DFT results

Q: What does transition-state theory on r²SCAN+rVV10 give for the reaction HfCl4 → HfCl3* + Cl* at a full inhibitor layer of octylphosphonic acid (bound by OctPO3H2 → PC8H18O3* + ½ H2; 5.4 per nm²) on bare W(110) surface (1.48 nm² slab cell, gas phase at 10 Pa) (remark: not checked against measurements; a higher saddle may lie on the way; from a constrained structure, not a true saddle; includes a rearrangement of the surface; the inhibitors move aside, over an unknown barrier; with estimated vibrations)?
A: The Arrhenius activation energy of the reaction from the adsorbed state (250 °C) is 2.18 eV, the log10 of the prefactor of the reaction from the adsorbed state in s⁻¹ (250 °C) is 11.3, the log10 of the rate constant of the reaction from the adsorbed state in s⁻¹ (250 °C) is -9.7 and the log10 of the reaction probability per collision (250 °C) is -22.8.

Task: estimate the transition-state theory on rev-vdW-DF2//r²SCAN+rVV10 result for the reaction N-H* + Hf(NEtMe)4 → N-Hf(NEtMe)3* + HNEtMe (Hf(NEtMe)4 = tetrakis(ethylmethylamido)hafnium) on α-cristobalite SiO2(101) with a surface NH2 density of 4.9 nm⁻² (1.63 nm² slab cell, gas phase at 10 Pa) (remark: this method missed its lab check on sticking probabilities; the slab has a lower form; the surface is metastable, as it has a lower form).
Answer: Arrhenius activation energy of the reaction from the adsorbed state (250 °C) 0.31 eV, log10 of the rate constant of the reaction from the adsorbed state in s⁻¹ (250 °C) 9.1, log10 of the reverse rate constant in s⁻¹ (250 °C) 8.0 and log10 of the reaction probability per collision (250 °C) -6.3

Q: What does transition-state theory on ωB97M-V//r²SCAN+rVV10 give for the reaction Ru(C6H6)(chd·H)* + H2 → Ru(chd·H)(H2)* + C6H6 (with the co-reactant's H-H bond parted) on amorphous Al2O3 with 7.2 OH per nm², carrying the product of O-H* + Ru(C6H6)(chd) → O-Ru(C6H6)(chd·H)* (1.11 nm² cell, gas at 10 Pa) (remark: not checked against measurements; a higher saddle may lie on the way; a lower path may exist; one patch of a glass that a learned potential made; the slab has a lower form; with estimated vibrations)?
A: The Arrhenius activation energy of the reaction from the adsorbed state (250 °C) is 1.10 eV, the log10 of the rate constant of the reaction from the adsorbed state in s⁻¹ (250 °C) is 1.5 and the log10 of the reaction probability per collision (250 °C) is -11.3.

Task: estimate the transition-state theory on rev-vdW-DF2//r²SCAN+rVV10 result for the reaction Ru(chd)(CO)3 → Ru(CO)3* + chd* (Ru(chd)(CO)3 = tricarbonyl(1,3-cyclohexadiene)ruthenium) at a full inhibitor layer of butanethiol (bound by BuSH → C4H9S* + ½ H2; 6.1 per nm²) on bare Cu(111) surface (1.48 nm² slab cell, gas phase at 10 Pa) (remark: not checked against measurements; a surface atom is drawn up, over an unknown barrier; from a constrained structure, not a true saddle; its electronic state is in doubt; the top may be a constrained point on the way into the layer; with estimated vibrations).
Answer: Arrhenius activation energy of the reaction from the adsorbed state (250 °C) 3.53 eV, log10 of the rate constant of the reaction from the adsorbed state in s⁻¹ (250 °C) -21.5 and log10 of the reaction probability per collision (250 °C) -37.4

Task: estimate the transition-state theory on optB88-vdW//r²SCAN+rVV10 result for the reaction O-H* + HfCp(OMe)3 → O-Hf(C5H5)(OMe)2* + MeOH (HfCp(OMe)3 = (cyclopentadienyl)trimethoxohafnium) at a full inhibitor layer of (dimethylamino)trimethylsilane (bound by SiMe3(NMe2) + H* → SiC3H9* + C2H7N; 2.5 per nm²), less one molecule per cell, on amorphous HfO2 with 6.7 OH per nm² (1.19 nm² cell, gas at 10 Pa) (remark: not checked against measurements; one patch of a glass that a learned potential made; with estimated vibrations).
Answer: Arrhenius activation energy of the reaction from the adsorbed state (250 °C) 0.85 eV, log10 of the rate constant of the reaction from the adsorbed state in s⁻¹ (250 °C) 4.9 and log10 of the reaction probability per collision (250 °C) -4.0

Task: estimate the transition-state theory on r²SCAN+rVV10 result for the reaction RuO(μ-O)2* + H2 → RuH(OH)(μ-O)2* on Si(100)-(2×1), with one H on each dimer atom, carrying the product of RuO4 → RuO3* + O* (with further changes of bonds, opening one of the surface's Si-Si bonds, with one of its O inserted into a bond of the surface) (1.18 nm² slab cell, gas phase at 10 Pa) (remark: not checked against measurements; its electronic state is in doubt; the precursor's own reaction is doubtful; the reference surface relaxed to a lower form; the surface rearranged as it relaxed).
Answer: Arrhenius activation energy of the reaction from the adsorbed state (250 °C) 0.14 eV, log10 of the prefactor of the reaction from the adsorbed state in s⁻¹ (250 °C) 11.5 and log10 of the forward rate per site in s⁻¹, ignoring the reverse reaction (250 °C) 2.7

Q: What does transition-state theory on rev-vdW-DF2//r²SCAN+rVV10 give for the reaction [C8H17S]* + Mo(CO)6 → [C8H17S]Mo(CO)5* + CO at a full inhibitor layer of 1-octanethiol (bound by OctSH → C8H17S* + ½ H2; 5.6 per nm²), less one molecule per cell, on pristine (100) surface of TiN (1.78 nm² slab cell, gas phase at 10 Pa) (remark: not checked against measurements; from a constrained structure, not a true saddle; its electronic state is in doubt; the reference layer relaxed to a lower form; with estimated vibrations)?
A: The Arrhenius activation energy of the reaction from the adsorbed state (250 °C) is 3.41 eV and the log10 of the rate constant of the reaction from the adsorbed state in s⁻¹ (250 °C) is -22.2.

Task: estimate the transition-state theory on r²SCAN+rVV10 result for the reaction Ru(PhEt)(Et-chd) → RuC8H12* + C8H10* (and then C8H10 leaves to the gas; Ru(PhEt)(Et-chd) = (1-ethyl-1,4-cyclohexadiene)(ethylbenzene)ruthenium) on amorphous Ta2O5 with 4.7 OH per nm² (1.27 nm² cell, gas at 10 Pa) (remark: this method missed its lab check on sticking probabilities; a lower path may exist; crowded by its periodic images; one patch of a glass that a learned potential made; the saddle may be that of another motion; the slab has a lower form).
Answer: Arrhenius activation energy of the reaction from the adsorbed state (250 °C) 1.73 eV, log10 of the prefactor of the reaction from the adsorbed state in s⁻¹ (250 °C) 13.5, log10 of the rate constant of the reaction from the adsorbed state in s⁻¹ (250 °C) -3.2, log10 of the reverse rate constant in s⁻¹ (250 °C) 6.8 and log10 of the reaction probability per collision (250 °C) -8.7